Calculated properties

O-terminated TiN(111) (1 ML of O on the sites of the next N layer, with H on one third of the O atoms), surface O atom (bonded to 3 Ti; 0.1 Å below the adsorbate-free surface's top heavy atom) beside reacted atomic H (turned into H2 (with H from the slab, with no bond to the surface)), adsorbed at an areal density of 1.08/nm² by r²SCAN+rVV10 (remark: an idealized termination; other products may be lower) -> min. O-Ti bond distance 1.96 angstrom, largest bonded O–Ti distance 1.97 angstrom